Formula & Space group & Method & Remark & Net magnetic moment [μB per atom] \\
\hline
In4TiO8 & R3, no. 146 & r2SCAN & - & 0.0 \\
K4SnS4 & P-43n & r²SCAN+rVV10 & - & 0.0 \\
CsLuSc2Zr2N6 & P-3m1, no. 164 & PBEsol & - & 0.0 \\
GdHf16V(CN2)9N18 & P3, no. 143 & r2SCAN & the magnetic order is undecided & 0.1 \\